crystal, space group, theory, remark, formation energy referenced to the C2 phases of ZnN₆ and CdN₆ [meV per atom]
ZnCdN₁₂, P1, DFT (PBEsol), doubtful: the cell and its end members may not have kept one structure, 2.328